Computed values

amorphous 72SiO2·28SrO
functional: HSE06
remark: a learned potential made the glass
calculated E_g (with band tails): 5.370 eV